Task: estimate the HSE06 hybrid DFT result for Cr on Ge's site in diamond-cubic Ge (space group Fd-3m) (at the measured lattice, charge -1, spin 3/2, about C3v symmetry, nucleus: Cr with 4 Ge at 2.45 to 2.46 Å, part of the defect and with the most spin) (remark: not checked against measurements; may be spin-contaminated; sensitive to the k-mesh; rough, as it's sensitive to the k-mesh).
Answer: eQV_zz/h at the ⁵³Cr nucleus 29.2 MHz and η 0.00